[r²SCAN] Ruddlesden–Popper Sr3Ru2O7 (I4/mmm), +2% biaxial (110) strain at constant perpendicular cell length (remark: doubtful): energy difference ΔE with respect to the unstrained lattice = 11.11 meV atom⁻¹
[HSE12s] Ir1 Ta7 (Im-3m): mean atomic volume = 17 Å^3/atom
[GW (G0W0 from r2SCAN)] Sc3In3WO12 (R3): calculated electronic band gap = 4.7 eV
[PBEsol] TiCu6Al (Pmm2): 589 nm reflectivity = 54.63 %, refractive index n (λ = 589 nm) = 3.569, imaginary part of the refractive index at 589 nm = 3.254, refractive index n (λ = 193 nm) = 1.173, imaginary part of the refractive index at 193 nm = 2.093
[HSE06] hexagonal Mn3Sn: net magnetic moment μ = 3.1 μB/atom
[r²SCAN] Ca1 Fe1 Ge2 Ir1 (F222), F222 configuration: E_f = -0.5 eV atom⁻¹
[PBEsol] Mn5Si3-type Ti5Si3: density of states N(E) averaged over approximately EF ± 0.4 eV = 0.702 states/eV per atom
[WC] Cl6 Ga1 Pd1 (P-1): density of states N(E) averaged over approximately EF ± 0.2 eV = 0.629 states/eV per atom
[vdW-DF-cx] Hf1 Pt8 (I4/mmm): calculated electronic band gap = 0.0 eV
[HSE06] Mn1 Mo1 Se3 Te1 (Pm) (remark: doubtful): maximum spin magnetic moment on a single atom = 3.495 Bohr magnetons
[r²SCAN] Co6 Ni1 Si2 Sn2 (P3m1), with the lattice vectors of Co6NiGe2Si2: net magnetic moment μ = 0.5 μB/atom
[PBEsol] Cd1 Li2 S2 Se2 Si1 (Cc), +1.5% biaxial (001) strain at constant perpendicular cell length: hole effective mass mh* harmonically averaged over directions = 0.809 mₑ, energy difference ΔE with respect to the unstrained lattice = 2.647 meV atom⁻¹, mean in-plane stress σ∥ (positive = tensile) = 1.355 GPa
[PET-OMat-S (machine-learned potential)] Co1 Mn3 Pd2 (P4/mmm) (remark: without LO-TO splitting): highest phonon wavenumber at q = 0 (without LO–TO splitting) = 267 cm^-1
[PBEsol] Cu7 O12 Y1 (Im-3): density of states N(E) averaged over approximately EF ± 0.4 eV = 0.439 states/eV per atom
[r²SCAN] Al1 Cd1 F5 (Immm): density = 4.243 g/cm^3, mean nearest-neighbour distance = 1.848 angstrom, lattice parameter a = 3.644 angstrom, length of lattice vector b = 6.409 angstrom, lattice parameter c = 7.855 angstrom, average distance from the Cd site to its 2 nearest neighbors = 2.158 angstrom
[r²SCAN] Rh3 Ti1 Zr2 (Immm), uniaxial strain ∥ [001]: +3%: mean atomic volume = 17 Å^3/atom